First-principles data

Calculations on the reaction La-O + H2 → La-H + H-O of one molecule with one La-O bond in amorphous-phase La₂O₃ (at one 2.44 Å bond picked for a low transition state, with the attacked La bonded to 6 O, and the leaving O to 4 La at angles of 90°, 119° and 137° to the bond, with the molecule beside it, before it reacts) with r2SCAN+rVV10 (remark: a learned potential made the glass) yield a distance from the attacked La to the leaving O of 2.48 Å, a distance from the attacked La to the molecule's attacking H of 2.67 Å, a distance from the molecule's attacking H to the transferred H of 0.77 Å and a distance from the leaving O to the transferred H of 2.20 Å.